Q: What does PBEsol on r2SCAN geometries give for Ge migration by the vacancy mechanism in RuTi [Pm-3m] (on Ru's site, paired with a vacancy of Ru) (remark: the same calculation in r2SCAN missed its lab check; an upper bound)?
A: The activation energy of diffusion at a fixed vacancy concentration is 4.00 eV.

Q: What does r²SCAN give for Sc diffusing by the vacancy mechanism in HfN [Fm3̄m] (on Hf's site, paired with a vacancy of Hf) (remark: this method missed its lab check)?
A: The activation energy of diffusion at a fixed vacancy concentration is 4.71 eV.

Task: estimate the PBEsol on r2SCAN geometries result for Li diffusing by the vacancy mechanism in RhAl [Pm3̄m] (on Al's site, paired with a vacancy of Al) (remark: the same calculation in r2SCAN missed its lab check; may not be converged with the cell's size).
Answer: activation energy of diffusion at a fixed vacancy concentration 2.41 eV

Q: What does r²SCAN give for Au migration by the vacancy mechanism in WC [P-6m2] (on W's site, paired with a vacancy of W) (remark: this method missed its lab check)?
A: The activation energy of diffusion at a fixed vacancy concentration is 3.08 eV.

Task: estimate the optB86b-vdW on r2SCAN geometries result for Fe diffusing by the vacancy mechanism in HfC [Fm3̄m] (on Hf's site, paired with a vacancy of Hf) (remark: the same calculation in r2SCAN missed its lab check; a lower path may be missing).
Answer: activation energy of diffusion at a fixed vacancy concentration 2.85 eV

Task: estimate the RPBE on r2SCAN geometries result for Pt diffusing by the vacancy mechanism in Ta₂N [P3̄1m] (on Ta's site, paired with a vacancy of Ta) (remark: the same calculation in r2SCAN missed its lab check).
Answer: activation energy of diffusion at a fixed vacancy concentration 2.96 eV

Q: What does PBEsol on r2SCAN geometries give for In diffusing by the vacancy mechanism in AuAl₂ [Fm3̄m] (on Al's site, paired with a vacancy of Al) (remark: the same calculation in r2SCAN missed its lab check)?
A: The activation energy of diffusion at a fixed vacancy concentration is 0.78 eV.

Q: What does RPBE on r2SCAN geometries give for Ta diffusing by the vacancy mechanism in IrAl [Pm3̄m] (on Al's site, paired with a vacancy of Al) (remark: the same calculation in r2SCAN missed its lab check; may not be converged with the cell's size)?
A: The activation energy of diffusion at a fixed vacancy concentration is 3.30 eV.

Task: estimate the PBEsol on r2SCAN geometries result for Hf diffusing by the vacancy mechanism in Ti₅Si₃ [P6₃/mcm] (on Ti's site, paired with a vacancy of Ti) (remark: the same calculation in r2SCAN missed its lab check; a structure wasn't relaxed in its final electronic state).
Answer: activation energy of diffusion at a fixed vacancy concentration 2.87 eV

Task: estimate the RPBE on r2SCAN geometries result for Ca migration by the vacancy mechanism in PtAl2 [Fm-3m] (on Al's site, paired with a vacancy of Al) (remark: the same calculation in r2SCAN missed its lab check).
Answer: activation energy of diffusion at a fixed vacancy concentration 0.28 eV

Q: What does optB86b-vdW on r2SCAN geometries give for Os diffusing by the vacancy mechanism in TiN [Fm3̄m] (on N's site, paired with a vacancy of N) (remark: the same calculation in r2SCAN missed its lab check)?
A: The activation energy of diffusion at a fixed vacancy concentration is 2.41 eV.

Q: What does r²SCAN give for Sb diffusing by the vacancy mechanism in OsAl [Pm3̄m] (on Al's site, paired with a vacancy of Al) (remark: this method missed its lab check; an upper bound)?
A: The activation energy of diffusion at a fixed vacancy concentration is 3.76 eV.